Computed values

* MgHfRh2 (P4/mmm): r2SCAN ωp 2.76 eV, vF,rms 4.18 ×10⁵ m/s, ρ0λ product 31.5 ×10⁻¹⁶ Ω m², smallest intraband plasma frequency 2.62 eV, maximum plasma frequency 2.83 eV, product of bulk resistivity and mean free path (ρ0λ) along the optimal axis 28.3 ×10⁻¹⁶ Ω m²
* Sr3YFe2O8 (Cm, #8): r2SCAN+U Y 4d PDOS per atom integrated over occupied states 1.2, occupied Y 4d band center relative to the valence band maximum -2.65 eV, Fe 3d PDOS per atom integrated over occupied states 5.6, occupied Fe 3d band center relative to the valence band maximum -6.06 eV, O 2p PDOS per atom integrated over occupied states 5.2, occupied O 2p band center relative to the valence band maximum -2.54 eV
* SrInAs (P3m1, #156): r2SCAN+rVV10 valence-band separation Ev1 − Ev2 1.38 eV
* C30H24MnN4O8 (P-1, #2): r2SCAN+rVV10 net magnetization 0.07 Bohr magnetons per atom
* Cu5Au (Cmmm, #65): r2SCAN average interband dielectric loss factor ε″ over the 800–2500 nm band 12
* PtCuGa (P3m1, #156): r2SCAN E_f -0.37 eV per atom
* RbC2N3 (P2_1/c, #14): HSE06 computed lowest direct bandgap 5.15 eV, bandgap calculated with spin–orbit coupling (SOC) 4.95 eV
* SrEuTl2 (P4/mmm, #123): r2SCAN magnitude of the Eu quadrupole coupling constant 52.6 MHz, highest ν_NQR(Eu) 15.7 MHz, main component Vzz of the EFG tensor at Tl -0.75 ×10²¹ V/m², quadrupole asymmetry parameter for thallium 0.64
* ZrTaAs (Pnma): r2SCAN Im ε_inter at ħω = 0.5 eV 66, Im ε_inter at ħω = 0.75 eV 45, Im ε_inter at ħω = 1 eV 35, Im ε_inter at ħω = 1.25 eV 28, Im ε_inter at ħω = 1.5 eV 25, Im ε_inter at ħω = 2 eV 23
* Pd5SnSe (P4/mmm, #123): r2SCAN average Bader charge of Pd -0.13 e, average Bader charge of Sn 0.88 e, average Bader charge of Se -0.22 e
* MgPd2Pt (P4/mmm, #123): r2SCAN volume per atom 15.2 Å³ per atom
* Tl6In3Br14 (P3, #143): r2SCAN+rVV10 me* (DOS) 7.5 m0, conduction band effective density of states Nc at room temperature 5.1e+20 cm⁻³, gap to the next-higher conduction band in the same spin channel 0.70 eV, valence-band hole effective mass 27 m0, hole density-of-states effective mass 8.1 m0, effective valence band density of states (300 K) 5.7e+20 cm⁻³